Computed values

When the Si recoil in trisilicon tetranitride (beta-Si3N4 lattice, 182-atom simulation box at 0 K, recoil from a site 4-fold coordinated by N, roughly 3° off [-1010], 55° off head-on with a bonded neighbor, N atom 3.2 Å along and 0.9 Å off the launch line) is calculated with r2SCAN molecular dynamics (remark: not checked against measurements), the energy stored in the relaxed damage (after a recoil of 74 eV) is 16.95 eV.

We ran HSE06 on r2SCAN geometries on the Si recoil in ordered Si0.5Ge0.5 [#216] (22.6 eV PKA bonded to 4 Ge, 144-atom supercell, 0 K, recoil along [1 1 0.17], 28° from the direction to a bonded neighbor, impact parameter 0.5 Å relative to the Si atom 3.9 Å ahead, single trajectory) (remark: not checked against measurements) and found that its energy stored in the relaxed damage is 2.97 eV.

When the C recoil in carbon [#227] (single 46.9 eV recoil along [0.69 1 -0.38] in a 184-atom cell at 0 K, 4-fold C coordination, launched 54° from the vector to a bonded neighbour, initial line of flight passing 0.8 Å from the C atom 4.3 Å ahead) is calculated with HSE06 on r2SCAN geometries (remark: not checked against measurements; run without spin, though a magnetic state lies lower), the energy stored in the relaxed damage is 19.66 eV.

When the O recoil in silicon dioxide (α-quartz prototype, PKA CN = 2 (Si), N = 180 atoms, T = 0 K, v0 along [-0.78 1 -0.22 -0.16], 89° to a PKA→neighbor bond, impact parameter b = 0.8 Å for O 3.5 Å downrange, E_PKA = 13.1 eV, single run) is calculated with r2SCAN meta-GGA (remark: not checked against measurements), the energy stored in the relaxed damage is 7.59 eV.

We ran r2SCAN meta-GGA on the N recoil in aluminium nitride [#186] (WZ, PKA coordinated by 4 Al, 192 atoms, 0 K, [-1 0.57 0.43 0.55] recoil, 33° to a PKA→bonded neighbor vector, impact parameter b = 1.0 Å for Al 1.6 Å downrange, single run, E_PKA = 20.6 eV) (remark: not checked against measurements) and found that its energy stored in the relaxed damage is 9.58 eV.

When the O recoil in hafnium dioxide (monoclinic baddeleyite structure, axes a < b < c, β = 99°, bonded to 3 Hf, 192-atom cell at 0 K, kicked about 3° off the line of one of its bonds, away from that neighbour, 33° from pointing at a bonded neighbour, 112° from the c axis, on a line that passes 1.0 Å from the O atom 2.3 Å ahead, one trajectory after a recoil of 29.7 eV) is calculated with r2SCAN meta-GGA (remark: not checked against measurements), the energy stored in the relaxed damage is 4.83 eV.

When the C recoil in carborundum [#216] (20.6 eV PKA bonded to 4 Si, 184-atom supercell, 0 K, recoil along [0.17 -1 0.01], 48° from the direction to a bonded neighbor, impact parameter 0.7 Å relative to the C atom 4.3 Å ahead, single trajectory) is calculated with PBEsol on r2SCAN geometries (remark: not checked against measurements), the energy stored in the relaxed damage is 10.44 eV.